{"formula": "Hf₃SiO₈", "sg": "I4̄2m", "xc": "Miller's rule for second-harmonic generation (r²SCAN's χ⁽²⁾, scaled to HSE06's gap)", "phase-matched effective d at 1064 nm in the best direction [pm/V]": 1.43}
{"formula": "Li2Tl2GeTe4", "sg": "Fmm2", "case": "(120) surface", "xc": "r²SCAN+rVV10", "surface energy [J/m2]": 0.36}
{"formula": "In₇AlP₈", "sg": "F4̄3m", "xc": "r²SCAN+rVV10", "bulk modulus [GPa]": 73}
{"formula": "Ru₅CuAl₆", "sg": "P3̄m1", "xc": "r2SCAN", "shear modulus [GPa]": 112, "Young's modulus [GPa]": 285}
{"formula": "inverse spinel zinc orthostannate", "sg": "P4₁22", "xc": "r²SCAN+rVV10", "theoretical band gap [eV]": 2.00}
{"formula": "Mg2ZnO3", "sg": "P-3m1", "case": "(10-12) surface", "xc": "r2SCAN", "ionization energy [eV]": 5.22}
{"formula": "MgHgZn₂S₄", "sg": "I4̄", "case": "(103) facet", "xc": "r2SCAN", "surface energy [J/m2]": 0.65}
{"formula": "SrSCl", "sg": "Immm", "xc": "r²SCAN+U", "lattice thermal conductivity along a at 300 K by the Boltzmann equation in r2SCAN+U [W/(m K)]": 5.40, "lattice thermal conductivity along b at 300 K by the Boltzmann equation in r2SCAN+U [W/(m K)]": 2.58, "lattice thermal conductivity along c at 300 K by the Boltzmann equation in r2SCAN+U [W/(m K)]": 2.81, "lattice thermal conductivity in its best direction at 300 K by the Boltzmann equation in r2SCAN+U [W/(m K)]": 5.40, "free path beyond which half of the heat is carried at 300 K by the Boltzmann equation in r2SCAN+U [nm]": 22.3, "mean lattice thermal conductivity with one isotope of each element at 300 K by the Boltzmann equation in r2SCAN+U [W/(m K)]": 3.62}
{"formula": "Sr₃Mg₆In₅", "sg": "Immm", "xc": "PBEsol with the coupling to phonons", "Sommerfeld coefficient γ [mJ/(mol K²)]": 25.28}
{"formula": "AgCd₇", "sg": "Fm3̄m", "xc": "r2SCAN", "density [g/cm³]": 8.93, "energy above competing phases [meV/atom]": 38, "states at Fermi level [per eV per atom]": 0.35}
{"formula": "Ta₃GaC₂", "sg": "P6₃/mmc", "xc": "r2SCAN", "energy of formation [eV/atom]": -0.64}
{"formula": "Ag2CuFeO4", "sg": "P2/m", "xc": "Meep, on r²SCAN+U with the gap of HSE06", "wire-grid extinction ratio at 365 nm [dB]": 13.9, "wire-grid transmittance at 365 nm [%]": 73}
{"formula": "KVO3", "sg": "Pbcm", "xc": "G₀W₀@r²SCAN", "complexity factor of the holes by G0W0": 2.0, "hole mass by G0W0, in the lightest direction [mₑ]": 2.45, "hole mass by G0W0, in the heaviest direction [mₑ]": 9.27, "assured complexity factor of the holes by G0W0": 1.0, "assured density-of-states mass of the holes by G0W0 [mₑ]": 4.50}
{"formula": "SrCoSi", "sg": "P4/nmm", "xc": "r2SCAN", "resistivity times mean free path [10⁻¹⁶ Ω m²]": 20.9, "resistivity times mean free path, along the best axis [10⁻¹⁶ Ω m²]": 18.9, "resistivity times mean free path, along the worst axis [10⁻¹⁶ Ω m²]": 22.0, "spin polarisation of the current, negative for the minority spin [%]": 0.00}
{"formula": "Ti3Ga2N", "sg": "P4132", "xc": "r2SCAN", "shear modulus [GPa]": 109, "Young's modulus [GPa]": 269}
{"formula": "Ba₂YTaO₆ (barium yttrium tantalate)", "sg": "Fm3̄m", "case": "(110) facet", "xc": "r2SCAN", "surface energy [J/m2]": 1.46}
{"formula": "Sc₃Si₅", "sg": "P6̄2m", "xc": "r2SCAN", "shear modulus [GPa]": 78, "Young's modulus [GPa]": 187}
{"formula": "MgNb2O6", "sg": "Pbcn", "xc": "strained cells' levels (r²SCAN, without spin-orbit coupling)", "electrons' deformation potential [eV]": 0.9}
{"formula": "NdGaO3", "sg": "Pnma", "case": "(100) surface", "xc": "r2SCAN", "surface energy [J/m2]": 1.40}
{"formula": "TiCuSiAs", "sg": "P4/nmm", "case": "(111) facet", "xc": "r2SCAN", "work function [eV]": 4.50}
{"formula": "InAl2N3", "sg": "P63mc", "case": "(21-30) surface", "xc": "r2SCAN", "surface energy [J/m2]": 1.68}
{"formula": "AsTeSe₄", "sg": "C2/m", "case": "(100) facet", "xc": "r²SCAN+rVV10", "work function [eV]": 5.55}
{"formula": "ScZr3N4", "sg": "Pm-3m", "xc": "PBEsol", "volume [Å³/atom]": 11.6}
{"formula": "ZnAl₂GeN₄", "sg": "Pmn2₁", "case": "temperature: 900, bands: hse06, carriers: electrons, doping: 19", "xc": "r²SCAN's bands fitted to HSE06's (with spin-orbit coupling)", "band gap of the bands used, in HSE06 with spin-orbit coupling [eV]": 4.42}